Computed values

monoclinic HfO2, complex formed by hydrogen at an interstitial site and indium at the hafnium position, charge -1, spin 1/2, about C1 symmetry, nucleus: Hf with 7 O at 2.07 to 2.25 Å, 3.2 Å from the atom with the most spin; PBEsol on HSE06 geometries (remark: hardly checked against measurements for such a metal; this charge is never the stable one; the orbital term is left out, and may be large; the isotropic part lacks core polarization); ¹⁷⁷Hf isotropic hyperfine parameter a_iso -10.2 MHz; axial part (A∥ − A_iso)/2 of the ¹⁷⁷Hf hyperfine tensor 5.36 MHz